Calculated properties

GaTi3N4 (Pm-3m), (110) surface; r2SCAN+rVV10; WF: 3.48 eV
B19 MoIr (Pmma), (001) slab; DFT (LDA); WF: 5.34 eV
niobium vanadium silicide (Nb₄V₂Si₅) (Ibam), (010) slab; DFT (r2SCAN); WF: 4.29 eV
palladium boride (Pd₄B) (C2/c), (021) slab; DFT (r2SCAN); WF: 4.73 eV
hafnium copper oxide (Hf₃CuO) (Cmcm), (023) slab; r2SCAN+rVV10; WF: 4.00 eV
W2Al (P-3m1), (21-30) surface; DFT (r2SCAN); WF: 4.71 eV
CdTi3N2 (P63/mmc), (10-10) surface; DFT (LDA); WF: 3.98 eV
inverse perovskite La₃SnN, (210) slab; DFT (r2SCAN); WF: 2.62 eV
La-Ag-Al compound LaAg₂Al₂ (P4/nmm), (112) slab; DFT (r2SCAN); WF: 3.70 eV
Ba-In-Bi compound Ba₅In₂Bi₆ (Pbam), (100) slab; r2SCAN+rVV10; WF: 3.49 eV
palladium indium germanide (Pd₇InGe₂) (I4/mmm), (316) slab; DFT (r2SCAN); WF: 4.49 eV
zirconium thallium sulfide (Zr₃TlS) (Cmcm), (130) slab; DFT (r2SCAN); WF: 3.86 eV
Pd-Cu-Ga compound Pd₃CuGa (Cmmm), (511) slab; DFT (r2SCAN); WF: 4.84 eV
Hf2Al (I4/mcm), (310) surface; DFT (r2SCAN); WF: 3.95 eV
YRu3Si2 (P6/mmm), (20-21) surface; DFT (PBEsol); WF: 4.49 eV
LuCoB4 (Pbam), (101) surface, no spin; DFT (r2SCAN); WF: 3.79 eV